r²SCAN+U+rVV10 gives Na2WCl6 in P21/c a valence-band separation Ev1 − Ev2 within the VBM spin channel of 0.00 eV.

r²SCAN+rVV10 gives Cs3Rb(O2)4 in I-42m a valence-band separation Ev1 − Ev2 within the VBM spin channel of 0.00 eV.

DFT-r2SCAN gives LiGdSe2 in I41/amd a valence-band separation Ev1 − Ev2 within the VBM spin channel of 0.00 eV.

DFT-r2SCAN gives TlAc2PuO8 in P2/m a valence-band separation Ev1 − Ev2 within the VBM spin channel of 0.12 eV.

r²SCAN+rVV10 gives Li2NpSbTe4 in P2/m a valence-band separation Ev1 − Ev2 within the VBM spin channel of 0.34 eV.

DFT-r2SCAN gives Na3Ag3CuCl8 in C2/m a valence-band separation Ev1 − Ev2 within the VBM spin channel of 0.00 eV.

DFT-r2SCAN gives K2CaNpF8 in I-4m2 a valence-band separation Ev1 − Ev2 within the VBM spin channel of 0.00 eV and a magnitude of the VBM offset between spin channels of 2.52 eV.

r²SCAN+U predicts that Ti3V2W(PO4)6 in R3 has a valence-band separation Ev1 − Ev2 within the VBM spin channel of 0.22 eV and a magnitude of the VBM offset between spin channels of 0.18 eV.